Task: estimate the PBEsol+DMFT result for MnTe2 in Cmcm.
Answer: largest lasting moment of a d shell in the paramagnet 3.328 μB and largest instantaneous moment of a d shell 3.520 μB

Q: What does MS-B86bl give for Ag3TeS3 in P21/m?
A: The volume is 23.9 Å³/atom.

Q: What does PBEsol+SOC give for a (110)-oriented film of GdCu2In (≈9-Å-thick layer)?
A: The work function is 3.50 eV.

Q: What does rev-vdW-DF2 give for the Sc_Al defect (6-fold site) in θ-Al2O3 (site fraction 1/24) (remark: doubtful: it includes the strain energy of another functional's geometry)?
A: The substitution energy is -0.97 eV.

Task: estimate the HSE06 hybrid DFT result for the (100) facet of Nb8V2Mo in C2/m (film thickness 22.6 Å) (remark: doubtful: it includes the strain energy of another functional's geometry).
Answer: surface energy 2.72 J/m2

Task: estimate the r2SCAN meta-GGA result for the (100) facet of Sr2HfSnO6 in I4/m (film thickness 8.5 Å).
Answer: surface energy 1.43 J/m2

Q: What does optB88-vdW give for the Se_Bi^{0} defect in GeBi2Se4 in R-3m (biaxially strained by +0.8% in the (0001) plane (ordered-cell indices), supercell of 28 atoms, chemical potentials of the pure elements) (remark: doubtful: it includes the strain energy of another functional's geometry)?
A: The formation energy is -0.34 eV.

Task: estimate the r2SCAN meta-GGA result for the (10-11) facet of Ta6V7 in R-3m (film thickness 12.8 Å).
Answer: density of states within about 0.2 eV of the Fermi level 1.043 states/eV per atom

Task: estimate the r2SCAN meta-GGA result for the Va_Sn^{0} defect (site 1 of 2) in Sn3GeO8 in C222 (36 atoms/cell).
Answer: net spin moment of the cell 4 μB and largest spin moment on one atom 0.746 μB

Q: What does DFT (PBEsol) give for the (001) facet of Fe3Si4 in C2/m (film thickness 8.9 Å)?
A: The net magnetic moment is 0.36 μB/atom.

Q: What does SCAN+rVV10 give for the (010) facet of Ba2MgAl2As4 in C2/m (film thickness 6.1 Å) (remark: doubtful: it includes the strain energy of another functional's geometry)?
A: The surface energy is 1.00 J/m2.

Task: estimate the DFT-LDA result for the (110) surface of Pt3Ni in Pmmm (8.8 Å film).
Answer: density of states within about 0.2 eV of the Fermi level 1.926 states/eV per atom, spin polarisation near the Fermi level -29.45 % and largest spin moment on one atom 0.772 μB

Task: estimate the r2SCAN+SOC result for the Al_Mo^{0} defect (8-fold site) in TaWMo4Al2 in R-3m (32-atom supercell, referenced to the pure elements) (remark: doubtful).
Answer: formation energy -0.70 eV

Q: What does r2SCAN meta-GGA give for the Va_Ge^{0} defect (site 3 of 4) in Sn3Ge4C in P3m1 (32-atom supercell, referenced to the pure elements)?
A: The formation energy is 1.40 eV.

Task: estimate the DFT (PBEsol) result for Np2Pd2In in P4/mbm (remark: not the ground state).
Answer: formation energy 0.03 eV/atom

Q: What does optB88-vdW give for AlIn3Ga6P10 in P1?
A: The computed band gap is 1.25 eV.